DFT results

Within r²SCAN, an In atom (bonded to 6 O; 2.74 Å from the defect) at interstitial H (charge -1; as a hydroxyl; nearest metals Zn at 2.3 Å, In at 2.5 Å, In at 2.6 Å, In at 2.7 Å and In at 2.9 Å) in a-InGaZnO4 cooled at a rate of 270 × 10¹² K/s (remark: such values missed their lab check, which had only other elements; a learned potential made the glass; metals trap two of the electrons, and in HSE06 such forms are almost never as stable as charge +1) is found to have a ¹¹⁵In NQCC (C_Q) of -289 MHz and a η_Q of 0.34.